C10H8CdCl2N2 in Pban, electrons by r²SCAN + spin-orbit coupling (remark: The electrons are so heavy that they may hop rather than move in bands, which the calculation assumes) => thermoelectric power (TEP) at 600 K with doping of 1e+18 per cubic centimetre -738 μV/K, thermoelectric power (TEP) at 600 K with doping of 1e+19 per cubic centimetre -539 μV/K, thermoelectric power (TEP) at 600 K with doping of 1e+20 per cubic centimetre -340 μV/K, thermoelectric power (TEP) at 600 K with doping of 1e+21 per cubic centimetre -134 μV/K
tetragonal Sc2Ba2O5 in P4/mmm, n-type carriers by HSE06 + spin-orbit coupling => thermoelectric power (TEP) at 600 K with doping of 1e+18 per cubic centimetre -545 μV/K, thermoelectric power (TEP) at 600 K with doping of 1e+19 per cubic centimetre -348 μV/K, thermoelectric power (TEP) at 600 K with doping of 1e+20 per cubic centimetre -165 μV/K, thermoelectric power (TEP) at 600 K with doping of 1e+21 per cubic centimetre -46 μV/K
orthorhombic Ba2Ge in Pnma, n-type carriers by HSE06 + spin-orbit coupling => thermoelectric power (TEP) at 600 K with doping of 1e+18 per cubic centimetre -188 μV/K, thermoelectric power (TEP) at 600 K with doping of 1e+19 per cubic centimetre -259 μV/K, thermoelectric power (TEP) at 600 K with doping of 1e+20 per cubic centimetre -115 μV/K
InGa3N4 in Cm, electrons by HSE06 + spin-orbit coupling => thermoelectric power (TEP) at 600 K with doping of 1e+18 per cubic centimetre -358 μV/K, thermoelectric power (TEP) at 600 K with doping of 1e+19 per cubic centimetre -173 μV/K, thermoelectric power (TEP) at 600 K with doping of 1e+20 per cubic centimetre -53 μV/K
M-fergusonite samarium orthoniobate, hole carriers by HSE06 => thermoelectric power (TEP) at 600 K with doping of 1e+18 per cubic centimetre 742 μV/K, thermoelectric power (TEP) at 600 K with doping of 1e+19 per cubic centimetre 544 μV/K, thermoelectric power (TEP) at 600 K with doping of 1e+20 per cubic centimetre 349 μV/K, thermoelectric power (TEP) at 600 K with doping of 1e+21 per cubic centimetre 172 μV/K
orthorhombic BiMgSr2P in Cmc2_1, n-type carriers by HSE06 + spin-orbit coupling => thermoelectric power (TEP) at 600 K with doping of 1e+18 per cubic centimetre -478 μV/K, thermoelectric power (TEP) at 600 K with doping of 1e+19 per cubic centimetre -284 μV/K, thermoelectric power (TEP) at 600 K with doping of 1e+20 per cubic centimetre -117 μV/K
orthorhombic Cd2MgSe3 in Imm2, n-type carriers by r²SCAN + spin-orbit coupling => thermoelectric power (TEP) at 600 K with doping of 1e+18 per cubic centimetre -345 μV/K, thermoelectric power (TEP) at 600 K with doping of 1e+19 per cubic centimetre -163 μV/K, thermoelectric power (TEP) at 600 K with doping of 1e+20 per cubic centimetre -51 μV/K
Zn2SnSiAs4 in I-4, electrons by r²SCAN + spin-orbit coupling => thermoelectric power (TEP) at 600 K with doping of 1e+18 per cubic centimetre -354 μV/K, thermoelectric power (TEP) at 600 K with doping of 1e+19 per cubic centimetre -213 μV/K, thermoelectric power (TEP) at 600 K with doping of 1e+20 per cubic centimetre -128 μV/K